{"formula": "wurtzite GaN", "sg": "P63mc", "case": "Fe on Ga's site next to Ge on Ga's site, charge 0, spin 2, about C1 symmetry, nucleus: Ga with 4 N at 1.90 to 2.00 Å, 3.17 Å from the atom with the most spin", "xc": "r²SCAN on HSE06 geometries", "remark": "the sign means little, as η is near 1", "⁶⁹Ga quadrupolar coupling constant CQ [MHz]": 17.2}
{"formula": "β-gallium oxide", "case": "molybdenum substitutional on gallium (Mo_Ga), charge 0, spin 3/2, on the Ga site with 6 O at a mean 2.00 Å, about Cs symmetry, nucleus: Ga with 6 O at 1.93 to 2.08 Å, 3.09 Å from the atom with the most spin, mean of 2 alike", "xc": "HSE06 hybrid DFT", "⁶⁹Ga quadrupolar coupling constant CQ [MHz]": -7.30, "EFG asymmetry (Vxx − Vyy)/Vzz": 0.84, "Voronoi spin population of the atom [electrons]": 0.008, "net s-electron spin within the atom's projector augmented-wave sphere [electrons]": 0.007, "p contribution to the site's PAW-sphere spin magnetisation [electrons]": 0.002, "d-projected spin magnetization within the atom's PAW sphere [electrons]": 0.001}